DFT results

Compound  Space group  System  Functional  Remark  Result
sinoite (Si2N2O)  -  Ge(Si) defect, charge-state-specific ground-state geometry  DD-r2SCAN  not checked against measurements  lowest eigenvalue of the elastic dipole tensor in charge state 0 (positive for lattice expansion) 3.0 eV; second-largest principal component of the elastic dipole tensor for charge state 0 (positive if the defect expands the lattice) 4.2 eV; largest principal value of the elastic dipole tensor in charge state 0 (positive for lattice expansion) 4.7 eV
Li2LaTa2O7  I4/mmm  r2SCAN-relaxed structure  LAK + Boltzmann transport with a constant relaxation time  the same calculation in r2SCAN missed its lab check on Hall coefficients for a constant mean free path; the mean Hall coefficient's sign depends on the scattering that is assumed; so anisotropic that a polycrystal's value can lie far from the mean; numerically unsure, as it hardly conducts in one direction  295 K ordinary Hall coeff. (low field, B along a, − for electrons, + for holes) 9.67 ×10⁻¹⁰ m³/C; 295 K low-field ordinary Hall coefficient (B along c, electrons negative, holes positive) -8.80 ×10⁻¹⁰ m³/C; ordinary Hall coefficient R0 in the weak-field limit at 295 K, averaged over directions (negative for electron-like carriers) 3.51 ×10⁻¹⁰ m³/C
the gas-phase dissociation FeF(CO)4 → Fe(CO)4 + F  -  -  r2SCAN-D4//ωB97X-D3(BJ)  not checked against measurements; a ground state's spin is unsure  0 K bond dissociation energy 3.76 eV
one He atom on free-standing monolayer 1H-MoS2 with two S vacancies, one in each face and as close as they can be  -  physisorbed configuration  r2SCAN+rVV10  -  total magnetic moment 0.00 μ_B